Calculated properties

GW (G₀W₀@PBE) predicts that As1 Li2 P1 S6 (space group Cm) (+3% biaxial strain in the (100) plane, other dimensions held) has a calculated energy gap of 3.0 eV. MACE-MPA-0 (machine-learned potential) predicts that Pb2SeTe (space group R-3m) has a volume per atom of 33 Å³/atom. PBE+D3(BJ) predicts that Mo1 S1 Se1 (space group P6_3mc) (-0.8% uniaxial strain along [1-100]) has a lattice parameter a of 3.194 angstrom, a c lattice constant of 12.38 angstrom, a calculated density of 6.253 g/cm^3, an average nearest-neighbor distance of 2.438 angstrom, a minimum distance from Mo to its nearest neighbors of 2.397 angstrom and a longest Mo–neighbour distance in the first coordination sphere of 2.525 angstrom. DFT-PBE predicts that C54-titanium disilicide (-1.6% biaxial strain in the (010) plane) has a longest Ti–neighbour distance in the first coordination sphere of 2.790 angstrom and an out-of-plane strain normal to (010) of 0.268 %. AM05 predicts that hafnium germanate (HfGeO4) (space group P-4m2) has a calculated Eg^dir of 0.943 eV. MACE-MPA-0 (machine-learned potential) predicts that C1 Nb1 Ti1 (space group R3m) has a min. optical phonon freq. at Γ (imag. as negative) of 182.0 cm-1. GW (G₀W₀@PBE) gives HfPtS4 (space group P2/m) (+1.6% uniaxial strain along [001], other dimensions held) (remark: doubtful: the step to a band edge, which was taken from another method's bands, may not hold here) a calculated Eg^dir of 1.541 eV. MACE-MPA-0 (machine-learned potential) gives In4Al4As7Sb (space group Pm) (remark: without LO-TO splitting) a highest-frequency Γ mode without LO–TO splitting of 336 cm-1.